Computed values

1. NiS2Ti6 (P-62m, hexagonal): r2SCAN CIE L* 80, CIELAB a* (+ red, − green) 1, CIELAB b* 5, CIELAB chroma 5